Calculated properties

Task: estimate the r²SCAN result for Na2Li2PbO4 (C2, No. 5).
Answer: mass loss as O2 in the first decomposition step 4.8 %

Task: estimate the r²SCAN result for Pt4Sn6As3Te3 (R3, No. 146).
Answer: top of the filled d band -2.76 eV

Task: estimate the PBEsol result for Na3BO3 (P-1).
Answer: mass density 2.55 g/cm3

Q: What does r²SCAN give for RbLiOs2O6 (P63/mcm)?
A: The volume is 16 Å^3/atom.

Task: estimate the PBE result for Ga2AlS3Cl3 (P1).
Answer: volume 29 Å^3/atom

Task: estimate the HSE06 result for Ba2SrWO6 (P21/c).
Answer: calculated E_gap 4.4 eV

Task: estimate the the RPA on formation and cohesion (on PBEsol's orbitals) result for LiSrBi (P63/mmc).
Answer: energy of formation from the elements within the RPA -0.96 eV atom⁻¹ and RPA cohesive energy 2.79 eV atom⁻¹

Q: What does r²SCAN give for HfNi3Be2 (P6/mmm, No. 191)?
A: The E_form is -0.5 eV atom⁻¹.